First-principles data

We ran r2SCAN meta-GGA on Ga1 In1 O6 Zn3 [R3m, rhombohedral] and found that its mean longitudinal polar phonon is 65 meV. We ran r2SCAN+rVV10 and r2SCAN on stannous selenide [P2_1/m, monoclinic] and found that its mean longitudinal polar phonon is 21 meV. When O4 Pt1 Ti1 [I4_1md, tetragonal] is calculated with r2SCAN meta-GGA, the mean longitudinal polar phonon is 58 meV. We ran r2SCAN+rVV10 and r2SCAN on Ba2 Bi2 O1 Sr2 [I4/mmm, tetragonal] and found that its mean longitudinal polar phonon is 18 meV. When Cr2 O8 Pt1 [C2/m, monoclinic] is calculated with r2SCAN+rVV10 and r2SCAN, the mean longitudinal polar phonon is 99 meV. When Nd2 S2 Te1 [P-3m1, trigonal] is calculated with r2SCAN+rVV10 and r2SCAN, the mean longitudinal polar phonon is 28 meV. When Mg1 S2 Zn1 [Pna2_1, orthorhombic] is calculated with r2SCAN meta-GGA, the mean longitudinal polar phonon is 47 meV. When GaS2 [P-1] is calculated with r2SCAN+rVV10 and r2SCAN, the mean longitudinal polar phonon is 27 meV. When Ga2 In1 Sb3 [Cc, monoclinic] is calculated with r2SCAN+rVV10 and r2SCAN, the mean longitudinal polar phonon is 26 meV. We ran r2SCAN+rVV10 and r2SCAN on scandium sesquitelluride [P2_1/m, monoclinic] and found that its mean longitudinal polar phonon is 29 meV. We ran r2SCAN+rVV10 and r2SCAN on Ag1 C2 O2 [P2_1/c, monoclinic] and found that its mean longitudinal polar phonon is 31 meV. When germanium(II) iodide [P6_3mc, hexagonal] is calculated with r2SCAN+rVV10 and r2SCAN, the mean longitudinal polar phonon is 18 meV. We ran r2SCAN meta-GGA on cubic antiperovskite Ca3BiN and found that its mean longitudinal polar phonon is 37 meV. We ran r2SCAN meta-GGA on As1 B2 P1 [I-42d, tetragonal] and found that its mean longitudinal polar phonon is 85 meV. We ran r2SCAN meta-GGA on zinc orthosilicate [I-42m, tetragonal] and found that its mean longitudinal polar phonon is 66 meV. When RbBi2Br7 [P-1] is calculated with r2SCAN+rVV10 and r2SCAN, the mean longitudinal polar phonon is 16 meV. When Al1 Ba3 P3 [Cmce, orthorhombic] is calculated with r2SCAN+rVV10 and r2SCAN, the mean longitudinal polar phonon is 28 meV. We ran r2SCAN meta-GGA on tantalum oxide nitride [I4_1md, tetragonal] and found that its mean longitudinal polar phonon is 82 meV. When AuPS2 [Pm] is calculated with r2SCAN+rVV10 and r2SCAN, the mean longitudinal polar phonon is 42 meV. We ran r2SCAN meta-GGA on YNbO4 [P2/c] and found that its mean longitudinal polar phonon is 75 meV. When S2 Sc2 Te1 [Immm, orthorhombic] is calculated with r2SCAN+rVV10 and r2SCAN, the mean longitudinal polar phonon is 40 meV. We ran r2SCAN+rVV10 and r2SCAN on Ba2 Ga1 S5 Sc1 [Cmc2_1, orthorhombic] and found that its mean longitudinal polar phonon is 33 meV. When TiIrZnAl [F-43m] is calculated with r2SCAN meta-GGA, the mean longitudinal polar phonon is 23 meV. When cubic zinc telluride is calculated with r2SCAN+rVV10 and r2SCAN, the mean longitudinal polar phonon is 26 meV.